Compound & Space group & System & Functional & Result \\
\hline
BN & Fmm2 & -3.6% biaxial strain in the (010) plane & optB88-vdW & strain energy per atom 87.59 meV per atom; average in-plane stress (tensile positive) -47.45 GPa \\
monoclinic FeCo$_2$Pt & P2/m & +1.12% [010]/[100] shear strain & CHGNet 0.3.0 (machine-learned potential) & strain energy per atom 0.174 meV per atom; shear stress 0.405 GPa \\
MgCdSn2Se4 & Cmmm & +1.6% uniaxial strain along [001], other dimensions held & SevenNet-l3i5 (machine-learned potential) & strain energy per atom 1.627 meV per atom; tension-positive uniaxial stress 1.287 GPa \\
monoclinic ZrSi$_5$N$_8$ & Pm & biaxially strained by +1.5% in the (010) plane & DFT (PBE) & strain energy per atom 7.139 meV per atom; average in-plane stress (tensile positive) 6.595 GPa \\
Ti3Hf2C2N3 & R3m & +2.4% biaxial strain in the (0001) plane, other dimensions held & PET-OMat-S (machine-learned potential) & strain energy per atom 22.46 meV per atom; average in-plane stress (tensile positive) 13.22 GPa \\
monoclinic In$_4$Ga$_2$PAs$_5$ & C2 & biaxially strained by +1.5% in the (001) plane & DFT (PBE) & strain energy per atom 2.981 meV per atom; average in-plane stress (tensile positive) 1.151 GPa \\
SnSeN2S & I-4m2 & +1% uniaxial strain along [110] & WC & strain energy per atom 0.378 meV per atom; tension-positive uniaxial stress 0.940 GPa \\
Ga2NAs & P-4m2 & +1.12% shear strain between [100] and [001] & PET-OMAD-S (machine-learned potential) & strain energy per atom 0.522 meV per atom; shear stress 0.823 GPa \\
W2MoSi6 & C2/m & -1% biaxial strain in the (001) plane & MACE-MPA-0 (machine-learned potential) & strain energy per atom 5.217 meV per atom; average in-plane stress (tensile positive) -6.258 GPa \\
AuCuIn & Cmcm & +2% biaxial strain in the (001) plane & PET-MAD-S 1.6 (machine-learned potential) & strain energy per atom 4.701 meV per atom; average in-plane stress (tensile positive) 2.120 GPa \\
rhombohedral Eu$_2$GaAl$_3$ & R-3m & (0001)-plane biaxial strain: -2.25%, cell clamped out of plane & MACE-MPA-0 (machine-learned potential) & strain energy per atom 10.17 meV per atom; average in-plane stress (tensile positive) -3.529 GPa \\
InTe-I & - & +6.75% [001]/[100] shear strain & DFT (PBE) & strain energy per atom 5.545 meV per atom; shear stress 0.783 GPa \\